Calculations on a (100) slab in vacuum with 7 cation layers cleaved from bulk rock-salt MgO (space group Fm-3m) (3×3 cell, bare, doped with 1 Zn for Mg per 79 Å² cell, dopants in the outermost cation layer) with PBEsol on r²SCAN+rVV10 geometries (remark: the same calculation in r2SCAN+rVV10 missed its lab check) yield an E_seg relative to the middle of the film (negative means favorable) of -0.171 eV per Zn.